Computed values

When the (101) surface of Ca4P2O (space group I4/mmm) (ending in half a plane of CaO over Ca, from the bulk band edges) is calculated with HSE06 hybrid DFT, the CBM depth below vacuum is 0.9 eV.

When the (100) facet of BiRhZr (space group F-43m) (outermost layer half a layer of Rh, subsurface ZrBi, from the bulk band edges) is calculated with r2SCAN meta-GGA, the CBM depth below vacuum is 3.0 eV.

When the (10-1) facet of LaCa₂SbO₆ (space group P2₁/c) (outermost layer O, subsurface O, O and Ca₂LaSb, from the bulk band edges) is calculated with r2SCAN meta-GGA, the CBM depth below vacuum is 1.6 eV.

We ran r²SCAN+rVV10 on the (001) facet of BaP₂ (space group P2₁/c) (outermost layer P, subsurface Ba and P, from the bulk band edges) and found that its CBM depth below vacuum is 3.0 eV.